| compound | space group | method | field gradient Vzz (Au) [×10²¹ V/m²] | field gradient's asymmetry (Au) | quadrupole coupling size (Au) [MHz] | highest NQR line (Au) [MHz] |
|---|---|---|---|---|---|---|
| Ga3AuAg4 | I4/mmm | r2SCAN | -7.37 | 0.00 | 97.5 | 48.8 |
| AuCu3La2 | Fmmm | r2SCAN | 30.5 | 0.03 | 404 | 202 |